Calculated properties

Q: What does PBEsol give for an Au_Pb center (site 3 of 3) in SnHf2Pb3O9 [P3m1, #156] (1 in 9)?
A: The total magnetic moment per cell is 1 Bohr magnetons and the maximum spin magnetic moment on a single atom is 0.344 Bohr magnetons.

Task: estimate the SCAN result for a neutral v_V center in VMg3O4 [Pm-3m, #221] (32-atom cell) (remark: doubtful: the moment doesn't fit the electron count, so bands are partly filled on this k-mesh).
Answer: total magnetic moment per cell 1.439 Bohr magnetons and maximum spin magnetic moment on a single atom 2.406 Bohr magnetons

Task: estimate the PBEsol+U result for Hf substituting for Am in RbAmCO5 [P63/mmc] (1 in 6).
Answer: total magnetic moment per cell 20.12 Bohr magnetons and maximum spin magnetic moment on a single atom 3.367 Bohr magnetons

Q: What does PBEsol give for a neutral V_Sn center in Sn2Ge3SiN8 [Imm2, #44] (28-atom cell)?
A: The total magnetic moment per cell is 3.985 Bohr magnetons.

Q: What does LDA give for a N_O center (site 3 of 6) in AuCsI4O12 [C2, #5] (8.33% N)?
A: The total magnetic moment per cell is 1 Bohr magnetons and the maximum spin magnetic moment on a single atom is 0.593 Bohr magnetons.

Q: What does r2SCAN+rVV10 give for a F_O center (next to 2 Hf and 1 Mn) in MnHfO4 [P2/c, #13] (1 in 16) (remark: not the ground state)?
A: The total magnetic moment per cell is 13 Bohr magnetons and the maximum spin magnetic moment on a single atom is 3.362 Bohr magnetons.

Q: What does PBEsol give for a H_O center in 3R-CuYO2 (1 in 14) (remark: doubtful)?
A: The total magnetic moment per cell is 0.323 Bohr magnetons and the maximum spin magnetic moment on a single atom is 0.007 Bohr magnetons.

Q: What does PBEsol+SOC give for a neutral V_C center (site 2 of 2) in a sheet of ZnB2C8N8 (19-atom cell)?
A: The total magnetic moment per cell is 2 Bohr magnetons, the maximum spin magnetic moment on a single atom is 1.223 Bohr magnetons and the largest absolute orbital contribution to an atom's magnetic moment is 0.001 Bohr magnetons.